bare (001) face of TiSi2 in the C54 structure (Strukturbericht notation), HfCl4 adsorbed on a full inhibitor layer of pyridine (bound by pyridine → C5H4N* + H*; 3.8 per nm²), less one molecule per cell,, simulation cell cross-section 1.57 nm² by transition-state theory on optB88-vdW//r²SCAN+rVV10 (remark: not checked against measurements; the slab has a lower form; with estimated vibrations) -> Arrhenius activation energy of molecular desorption (250 °C) 1.82 eV, log10 of the rate constant of molecular desorption in s⁻¹ (150 °C) -4.1, log10 of the rate constant of molecular desorption in s⁻¹ (250 °C) 0.1, log10 of the rate constant of molecular desorption in s⁻¹ (350 °C) 2.9
bare W(110), WF6 adsorbed, 1.13 nm² cell by transition-state theory on rev-vdW-DF2//r²SCAN+rVV10 (remark: this method missed its lab check on desorption; a lower, reacted state exists) -> Arrhenius activation energy of molecular desorption (250 °C) 1.56 eV, log10 of the rate constant of molecular desorption in s⁻¹ (150 °C) -1.6, log10 of the rate constant of molecular desorption in s⁻¹ (250 °C) 2.0, log10 of the rate constant of molecular desorption in s⁻¹ (350 °C) 4.4, log10 of the rate constant of molecular desorption in s⁻¹ (450 °C) 6.1
(101) surface of α-cristobalite SiO2 at a coverage of 4.9 OCH3 nm⁻², RuO4 adsorbed, simulation cell cross-section 1.63 nm² by transition-state theory on r²SCAN+rVV10 (remark: not checked against measurements) -> Arrhenius activation energy of molecular desorption (250 °C) 0.40 eV, log10 of the prefactor of molecular desorption in s⁻¹ (250 °C) 15.4, log10 of the rate constant of molecular desorption in s⁻¹ (150 °C) 10.6, log10 of the rate constant of molecular desorption in s⁻¹ (250 °C) 11.6, log10 of the rate constant of molecular desorption in s⁻¹ (350 °C) 12.2, log10 of the rate constant of molecular desorption in s⁻¹ (450 °C) 12.6
bare amorphous HfO2, MoF6 adsorbed, 1.19 nm² cell by transition-state theory on ωB97M-V//r²SCAN+rVV10 (remark: not checked against measurements; a lower, reacted state exists; includes a rearrangement of the surface; one patch of a glass that a learned potential made) -> Arrhenius activation energy of molecular desorption (250 °C) 3.01 eV, log10 of the rate constant of molecular desorption in s⁻¹ (150 °C) -18.1, log10 of the rate constant of molecular desorption in s⁻¹ (250 °C) -11.3, log10 of the rate constant of molecular desorption in s⁻¹ (350 °C) -6.6, log10 of the rate constant of molecular desorption in s⁻¹ (450 °C) -3.3
bare TiN(100) slab, MoCl5 adsorbed on a full inhibitor layer of p-toluidine (bound by toluidine → C7H8N* + ½ H2; 5.6 per nm²), simulation cell cross-section 1.78 nm² by transition-state theory on rev-vdW-DF2//r²SCAN+rVV10 (remark: not checked against measurements; the adsorbed precursor is ionized, so this holds only at about one per cell; with estimated vibrations) -> Arrhenius activation energy of molecular desorption (400 °C) 0.86 eV, log10 of the rate constant of molecular desorption in s⁻¹ (250 °C) 8.5, log10 of the rate constant of molecular desorption in s⁻¹ (400 °C) 10.4, log10 of the rate constant of molecular desorption in s⁻¹ (550 °C) 11.5
a-Al2O3 slab with 7.2 surface OH per nm², MoO2Cl2 adsorbed on a full inhibitor layer of butylsilane (bound by SiH3(nBu) + H* → SiC4H11* + H2; 2.7 per nm²), less one molecule per cell,, simulation cell cross-section 1.11 nm² by transition-state theory on ωB97M-V//r²SCAN+rVV10 (remark: not checked against measurements; one patch of a glass that a learned potential made; the slab has a lower form; with estimated vibrations) -> Arrhenius activation energy of molecular desorption (400 °C) 0.74 eV, log10 of the rate constant of molecular desorption in s⁻¹ (250 °C) 11.1, log10 of the rate constant of molecular desorption in s⁻¹ (400 °C) 12.7
bare Mo(110) surface, (1,3-cyclohexadiene)(p-cymene)ruthenium adsorbed, simulation cell cross-section 1.12 nm² by transition-state theory on optB88-vdW//r²SCAN+rVV10 (remark: not checked against measurements; crowded by its periodic images; the adsorbed molecule has a nearly broken bond) -> Arrhenius activation energy of molecular desorption (250 °C) 4.94 eV, log10 of the rate constant of molecular desorption in s⁻¹ (150 °C) -38.5, log10 of the rate constant of molecular desorption in s⁻¹ (250 °C) -27.3, log10 of the rate constant of molecular desorption in s⁻¹ (350 °C) -19.7, log10 of the rate constant of molecular desorption in s⁻¹ (450 °C) -14.2
silicon (100)-(2×1) surface in which every dimer carries one OH group and one hydrogen atom (OH always on the same side of the row), RuO4 adsorbed, simulation cell cross-section 1.18 nm² by transition-state theory on r²SCAN+rVV10 (remark: not checked against measurements; a lower, reacted state exists; an electron probably moves on adsorption) -> Arrhenius activation energy of molecular desorption (250 °C) 0.80 eV, log10 of the prefactor of molecular desorption in s⁻¹ (250 °C) 16.1, log10 of the rate constant of molecular desorption in s⁻¹ (150 °C) 6.5, log10 of the rate constant of molecular desorption in s⁻¹ (250 °C) 8.4, log10 of the rate constant of molecular desorption in s⁻¹ (350 °C) 9.6, log10 of the rate constant of molecular desorption in s⁻¹ (450 °C) 10.5
a-Si3N4 surface bearing 4.3 NH2 groups and 4.3 NH groups per nm², tetrakis(dimethylamido)hafnium adsorbed on a full inhibitor layer of phenol (bound by phenol → C6H5O* + H*; 1.7 per nm²), simulation cell cross-section 1.16 nm² by transition-state theory on rev-vdW-DF2//r²SCAN+rVV10 (remark: not checked against measurements; one patch of a glass that a learned potential made; the slab has a lower form; with estimated vibrations) -> Arrhenius activation energy of molecular desorption (250 °C) 0.87 eV, log10 of the rate constant of molecular desorption in s⁻¹ (150 °C) 8.7, log10 of the rate constant of molecular desorption in s⁻¹ (250 °C) 10.7, log10 of the rate constant of molecular desorption in s⁻¹ (350 °C) 12.0
bare Ru(0001), H2O adsorbed on a full inhibitor layer of 1,3-dimethylimidazol-2-ylidene (bound by IMe → C5H7N2* + ½ H2; 3.8 per nm²), 1.57 nm² cell by transition-state theory on r²SCAN+rVV10 (remark: this method missed its lab check on layers' densities and losses; may be too slow, as its settled product isn't used) -> Arrhenius activation energy of molecular desorption (250 °C) 0.42 eV, log10 of the prefactor of molecular desorption in s⁻¹ (250 °C) 15.2, log10 of the rate constant of molecular desorption in s⁻¹ (150 °C) 10.1, log10 of the rate constant of molecular desorption in s⁻¹ (250 °C) 11.1, log10 of the rate constant of molecular desorption in s⁻¹ (350 °C) 11.7, log10 of the rate constant of molecular desorption in s⁻¹ (450 °C) 12.2
bare Ir(111), bis(cyclopentadienyl)ruthenium adsorbed, 1.02 nm² cell by transition-state theory on optB88-vdW//r²SCAN+rVV10 (remark: not checked against measurements; crowded by its periodic images; the adsorbed molecule has a nearly broken bond) -> Arrhenius activation energy of molecular desorption (250 °C) 1.97 eV, log10 of the rate constant of molecular desorption in s⁻¹ (150 °C) -5.2, log10 of the rate constant of molecular desorption in s⁻¹ (250 °C) -0.7, log10 of the rate constant of molecular desorption in s⁻¹ (350 °C) 2.3, log10 of the rate constant of molecular desorption in s⁻¹ (450 °C) 4.5
m-ZrO2(-111) hydroxylated with 4.5 bridging OH nm⁻², H2O adsorbed on a full inhibitor layer of ethanol (bound by EtOH + OH* → C2H5O* + H2O; 4.5 per nm²), simulation cell cross-section 1.33 nm² by transition-state theory on HSE06-D3(BJ)//r²SCAN+rVV10 (remark: r2SCAN+rVV10 missed its lab check on layers' densities and losses) -> Arrhenius activation energy of molecular desorption (250 °C) 1.10 eV, log10 of the rate constant of molecular desorption in s⁻¹ (150 °C) 3.8, log10 of the rate constant of molecular desorption in s⁻¹ (250 °C) 6.3, log10 of the rate constant of molecular desorption in s⁻¹ (350 °C) 8.0, log10 of the rate constant of molecular desorption in s⁻¹ (450 °C) 9.2
bare Co(0001), bis(acetylacetonato)dicarbonylruthenium adsorbed, 1.47 nm² cell by transition-state theory on r²SCAN+rVV10 (remark: crowded by its periodic images; the adsorbed molecule has a nearly broken bond) -> Arrhenius activation energy of molecular desorption (250 °C) 2.42 eV, log10 of the prefactor of molecular desorption in s⁻¹ (250 °C) 21.7, log10 of the rate constant of molecular desorption in s⁻¹ (150 °C) -7.1, log10 of the rate constant of molecular desorption in s⁻¹ (250 °C) -1.6, log10 of the rate constant of molecular desorption in s⁻¹ (350 °C) 2.1, log10 of the rate constant of molecular desorption in s⁻¹ (450 °C) 4.8
bare c-TaN(100) (distorted), MoO2Cl2 adsorbed on a full inhibitor layer of aniline (bound by aniline → C6H6N* + ½ H2; 3.9 per nm²), less one molecule per cell,, simulation cell cross-section 1.54 nm² by transition-state theory on optB88-vdW//r²SCAN+rVV10 (remark: not checked against measurements; its electronic state is in doubt; the ideal slab's distortion is peculiar to this cell; with estimated vibrations) -> Arrhenius activation energy of molecular desorption (400 °C) 5.35 eV, log10 of the rate constant of molecular desorption in s⁻¹ (250 °C) -31.7, log10 of the rate constant of molecular desorption in s⁻¹ (400 °C) -20.2, log10 of the rate constant of molecular desorption in s⁻¹ (550 °C) -13.0
bare Pt(111) surface, (cyclopentadienyl)tris(dimethylamido)hafnium adsorbed, simulation cell cross-section 1.07 nm² by transition-state theory on optB88-vdW//r²SCAN+rVV10 (remark: not checked against measurements; its electronic state is in doubt) -> Arrhenius activation energy of molecular desorption (250 °C) 2.61 eV, log10 of the rate constant of molecular desorption in s⁻¹ (150 °C) -7.7, log10 of the rate constant of molecular desorption in s⁻¹ (250 °C) -1.7, log10 of the rate constant of molecular desorption in s⁻¹ (350 °C) 2.3, log10 of the rate constant of molecular desorption in s⁻¹ (450 °C) 5.1
hydroxylated wurtzite ZnO(0001), with 5.6 bridging OH per nm², HfCl4 adsorbed on a full inhibitor layer of aniline (bound by aniline + OH* → C6H6N* + H2O; 4.9 per nm²), less one molecule per cell,, 1.44 nm² cell by transition-state theory on r²SCAN+rVV10 (remark: not checked against measurements; the polar slab has an unscreened field; with estimated vibrations) -> Arrhenius activation energy of molecular desorption (250 °C) 0.45 eV, log10 of the prefactor of molecular desorption in s⁻¹ (250 °C) 16.5, log10 of the rate constant of molecular desorption in s⁻¹ (150 °C) 11.1, log10 of the rate constant of molecular desorption in s⁻¹ (250 °C) 12.1, log10 of the rate constant of molecular desorption in s⁻¹ (350 °C) 12.8
bare Cu(111), RuO4 adsorbed on a full inhibitor layer of 1-octanethiol (bound by OctSH → C8H17S* + ½ H2; 6.1 per nm²), less one molecule per cell,, 1.48 nm² cell by transition-state theory on optB88-vdW//r²SCAN+rVV10 (remark: not checked against measurements; with estimated vibrations) -> Arrhenius activation energy of molecular desorption (250 °C) 2.64 eV, log10 of the rate constant of molecular desorption in s⁻¹ (150 °C) -14.4, log10 of the rate constant of molecular desorption in s⁻¹ (250 °C) -8.4, log10 of the rate constant of molecular desorption in s⁻¹ (350 °C) -4.3
a-WO3 with 4.1 OH/nm² (W native oxide model), HfCl4 adsorbed on a full inhibitor layer of butylphosphonic acid (bound by BuPO3H2 + OH* → PC4H10O3* + H2O; 1.4 per nm²), simulation cell cross-section 1.46 nm² by transition-state theory on r²SCAN+rVV10 (remark: not checked against measurements; one patch of a glass that a learned potential made; the adsorbed precursor has a lower state, perhaps behind a barrier; with estimated vibrations) -> Arrhenius activation energy of molecular desorption (250 °C) 1.15 eV, log10 of the prefactor of molecular desorption in s⁻¹ (250 °C) 17.4, log10 of the rate constant of molecular desorption in s⁻¹ (150 °C) 3.8, log10 of the rate constant of molecular desorption in s⁻¹ (250 °C) 6.4, log10 of the rate constant of molecular desorption in s⁻¹ (350 °C) 8.2
native-oxide model for ruthenium consisting of a disordered RuO2 layer on Ru(0001) with 3.8 OH per square nanometre, bis(cyclopentadienyl)ruthenium adsorbed, simulation cell cross-section 1.57 nm² by transition-state theory on rev-vdW-DF2//r²SCAN+rVV10 (remark: not checked against measurements; its electronic state is in doubt; one patch of a glass that a learned potential made) -> Arrhenius activation energy of molecular desorption (250 °C) 0.78 eV, log10 of the rate constant of molecular desorption in s⁻¹ (150 °C) 7.3, log10 of the rate constant of molecular desorption in s⁻¹ (250 °C) 9.2, log10 of the rate constant of molecular desorption in s⁻¹ (350 °C) 10.3, log10 of the rate constant of molecular desorption in s⁻¹ (450 °C) 11.2